Task: estimate the LDA result for In3BP4 (P-43m).
Answer: average electron effective mass 0.28 m0

Q: What does GGA-PBE give for WVS2Se2 (P-6m2)?
A: The mean density of states in a window of roughly ±0.2 eV centred on EF is 0.186 states/eV per atom, the spin polarization near the Fermi level is -10.67 % and the maximum site-projected spin moment is 1.156 Bohr magnetons.

Q: What does WC give for the magnesium zinc oxide Mg5Zn2O7 (C2/m)?
A: The calculated minimum direct band gap is 3.632 eV.

Q: What does MACE-MPA-0 (machine-learned potential) give for MnNi3 intermetallic (Pm-3m) ((110) biaxial strain, ε = +0.8%)?
A: The strain energy Es is 1.733 meV per atom and the avg. in-plane stress (+ = tension) is 2.979 GPa.

Task: estimate the r²SCAN result for MgHg2SeTe2 (P3m1).
Answer: compression modulus 42 GPa

Q: What does SevenNet-0 (machine-learned potential) give for Zn3S2Te (P3m1)?
A: The cell volume per atom is 23.2 A^3/atom.

Task: estimate the GGA-PBEsol result for the calcium zirconium titanium oxide Ca2ZrTiO6 (P4/mmm).
Answer: cell volume per atom 12.5 A^3/atom

Task: estimate the PBE+D3(BJ) result for VPtSSe3 (P3m1).
Answer: length of lattice vector a 3.583 Å, c-axis length 10.47 Å, calculated density 7.349 g/cc and ⟨dNN⟩ 2.472 Å